Simulation summary

tetragonal FeCo5Ga2 intermetallic (space group I4/mmm), under uniaxial strain of -1% in the [100] direction | GGA-PBEsol | theoretical band gap: 0.0 eV
monoclinic La6AsP4Bi (space group C2/m) | MACE-MPA-0 (machine-learned potential) | bulk modulus: 63 GPa